At the PBE+D3(BJ) level, a sheet of WMoS2Se2 (Cm) (3 layers) shows a mean distance to the nearest neighbour of 2.443 Å, a height between the outermost atoms of 15.90 Å and a mean spacing of the layers of 6.256 Å.
At the DFT (PBEsol) level, the (11-20) surface plane of niccolite (NiAs) (thickness t = 3.6 Å) shows a mean distance to the nearest neighbour of 2.301 Å, a distance between the film's outermost nuclei of 2.309 Å and a shortest distance between two atoms of 2.301 Å.
According to DFT (PBEsol), the (100) surface plane of WGeSi (#72) (thickness t = 12.0 Å) has a mean distance to the nearest neighbour of 2.585 Å, a distance between the film's outermost nuclei of 10.87 Å and a shortest distance between two atoms of 2.523 Å.
At the DFT (PBEsol) level, the (110) surface of HfTiO4 (I41md) (4.7 Å film) shows a mean distance to the nearest neighbour of 1.861 Å, a distance between the film's outermost nuclei of 4.189 Å and a shortest distance between two atoms of 1.815 Å.
According to r2SCAN meta-GGA, the (010) surface of TiCoSi4 (Amm2) (5.2 Å film) has a mean distance to the nearest neighbour of 2.373 Å and a shortest distance between two atoms of 2.273 Å.
According to DFT (PBEsol), the (001) surface plane of SrF₂ (#62) (thickness t = 14.8 Å) has a mean distance to the nearest neighbour of 2.418 Å, a distance between the film's outermost nuclei of 13.48 Å and a shortest distance between two atoms of 2.373 Å.
According to DFT (PBE), the (100) surface plane of CuBiOTe (#129) (thickness t = 6.1 Å) has a mean distance to the nearest neighbour of 2.386 Å, a distance between the film's outermost nuclei of 4.550 Å and a shortest distance between two atoms of 2.172 Å.
At the DFT (PBEsol) level, a slab model of the (100) surface of ordered Mg₀.₆Zn₀.₄O (parent-cubic {211} orientation, thickness of about 13 Å, with replacement of the outermost zinc by cadmium) shows a mean distance to the nearest neighbour of 2.068 Å, a height between the outermost atoms of 12.39 Å and a distance from a replaced site to the nearest atom of the rest of the film of 2.157 Å.
According to DFT (PBEsol), the (001) surface plane of Ag₂Ni₃Sn₂ (#12) (thickness t = 10.0 Å) has a mean distance to the nearest neighbour of 2.507 Å, a distance between the film's outermost nuclei of 8.216 Å and a shortest distance between two atoms of 2.408 Å.
At the DFT-LDA level, the (11-20) surface plane of MgCdZn₃S₅ (#160) (thickness t = 7.7 Å) shows a mean distance to the nearest neighbour of 2.280 Å, a distance between the film's outermost nuclei of 6.626 Å and a shortest distance between two atoms of 2.214 Å.
According to rev-vdW-DF2, a sheet of alpha-SnO (P4/nmm) (5 layers) has a mean distance to the nearest neighbour of 2.245 Å, a height between the outermost atoms of 21.86 Å and a mean spacing of the layers of 4.880 Å.
According to DFT (PBEsol), the (11-20) surface of Li2SnN2 (P-3m1) (8.1 Å film) has a mean distance to the nearest neighbour of 2.058 Å, a distance between the film's outermost nuclei of 6.888 Å and a shortest distance between two atoms of 1.982 Å.